Computed values

* bare Cu(111) surface versus the β-Si3N4(0001) surface with 6.0 OH per nm² and 6.0 NH per nm², initial uptake of methoxo(methyl)bis(methylcyclopentadienyl)hafnium with no inhibitor, precursor gas at 10 Pa: transition-state theory on optB88-vdW//r²SCAN+rVV10 (no better than guessing on published processes) (remark: r2SCAN+rVV10 missed its lab check on sticking probabilities; first steps on ideal surfaces, not a film's selectivity; the limits are for a further step that takes 1 s or no time; the slab has a lower form; this approach missed its lab check on selectivity; uptake on Cu(111) may be too high; uptake on hydroxylated Si3N4 may be too low) lower limit of log10 of the uptake rate on Cu(111) over that on hydroxylated Si3N4 (150 °C) -9.1, lower limit of log10 of the uptake rate on Cu(111) over that on hydroxylated Si3N4 (250 °C) -7.7, lower limit of log10 of the uptake rate on Cu(111) over that on hydroxylated Si3N4 (350 °C) -6.8, upper limit of log10 of the uptake rate on Cu(111) over that on hydroxylated Si3N4 (150 °C) -0.9, upper limit of log10 of the uptake rate on Cu(111) over that on hydroxylated Si3N4 (250 °C) -1.1, upper limit of log10 of the uptake rate on Cu(111) over that on hydroxylated Si3N4 (350 °C) -1.2